DFT results

At the r2SCAN+rVV10 level, Sr₂Ca₃As₄ (P2₁/c) shows an average Bader volume of Sr of 20.1 Å^3, an average Bader volume of Ca of 14.7 Å^3 and an average Bader volume of As of 38.6 Å^3.
At the r²SCAN level, Hf₄IrPt₃ (Pmm2) shows an average Bader volume of Hf of 13.0 Å^3, an average Bader volume of Ir of 24.0 Å^3 and an average Bader volume of Pt of 23.9 Å^3.
According to r2SCAN+rVV10, Cs₂Cu₂PdBr₆ (C2/m) has an average Bader volume of Cs of 36.9 Å^3, an average Bader volume of Cu of 15.3 Å^3, an average Bader volume of Pd of 20.0 Å^3 and an average Bader volume of Br of 34.0 Å^3.
At the r²SCAN level, Sc₆Mn₂Ga (Immm) shows an average Bader volume of Sc of 15.4 Å^3, an average Bader volume of Mn of 29.8 Å^3 and an average Bader volume of Ga of 36.5 Å^3.